| compound | space group | functional | result |
|---|---|---|---|
| Ga2AlN2As | Imm2 | SevenNet-0 (machine-learned potential) | Voigt–Reuss–Hill shear modulus 33.48 GPa; Hill Young's modulus E_H 88.63 GPa; Poisson's ratio (Voigt–Reuss–Hill average) 0.324; theoretical Vickers hardness (H_v, empirical model) 5.056 GPa; aggregate compressional wave velocity V_P 5.049 km/s; S-wave velocity of the polycrystalline material 2.579 km/s |
| HfCrAg | P4/nmm | MACE-MPA-0 (machine-learned potential) | Voigt–Reuss–Hill shear modulus 31.55 GPa; Hill Young's modulus E_H 86.21 GPa; elastic modulus C11 199.6 GPa; elastic modulus C12 54.17 GPa; elastic modulus C13 80.55 GPa; elastic modulus C33 141.8 GPa |
| Cs2NaCdF6 | Fm-3m | r2SCAN meta-GGA | Voigt–Reuss–Hill shear modulus 19.91 GPa; Hill Young's modulus E_H 51.17 GPa; Poisson's ratio (Voigt–Reuss–Hill average) 0.285; aggregate compressional wave velocity V_P 3.704 km/s; S-wave velocity of the polycrystalline material 2.031 km/s; elastic Debye temperature θ_D 258.6 K |
| RbAuSeS | Pmc21 | SevenNet-l3i5 (machine-learned potential) | Voigt–Reuss–Hill shear modulus 6.73 GPa; Hill Young's modulus E_H 18.14 GPa; frequency of the highest optical mode at Γ in the computed cell 296.5 cm-1; ΔE_mix vs. P4/mbm RbAuS2 and P4/mbm RbAuSe2 -0.416 meV/atom; Poisson's ratio (Voigt–Reuss–Hill average) 0.347; aggregate compressional wave velocity V_P 2.259 km/s |
| CaSr2Sb2 | P-3m1 | PET-OMAD-S (machine-learned potential) | Voigt–Reuss–Hill shear modulus 15.85 GPa; Hill Young's modulus E_H 40.96 GPa; elastic modulus C11 57.26 GPa; elastic modulus C12 29.87 GPa; elastic modulus C13 19.91 GPa; elastic modulus C33 46.54 GPa |
| Ca2SbBr | R-3m | PET-OMAD-S (machine-learned potential) | Voigt–Reuss–Hill shear modulus 16.62 GPa; Hill Young's modulus E_H 41.44 GPa; elastic modulus C11 54.48 GPa; elastic modulus C12 23.51 GPa; elastic modulus C13 13.60 GPa; elastic modulus C33 40.32 GPa |
| Rb4AuBr3 | Cmmm | PET-OMat-S (machine-learned potential) | Voigt–Reuss–Hill shear modulus 5.68 GPa; Hill Young's modulus E_H 14.41 GPa; frequency of the highest optical mode at Γ in the computed cell 83.50 cm-1; Poisson's ratio (Voigt–Reuss–Hill average) 0.268; aggregate compressional wave velocity V_P 2.206 km/s; S-wave velocity of the polycrystalline material 1.242 km/s |
| Na2AgTlBr3Cl3 | P1 | DFT (PBEsol) | Voigt–Reuss–Hill shear modulus 5.25 GPa; Hill Young's modulus E_H 14.76 GPa; frequency of the highest optical mode at Γ in the computed cell 198.4 cm-1; ΔE_mix vs. R3 Na2AgTlCl6 and R3 Na2AgTlBr6 4.593 meV/atom; Poisson's ratio (Voigt–Reuss–Hill average) 0.406; aggregate compressional wave velocity V_P 2.760 km/s |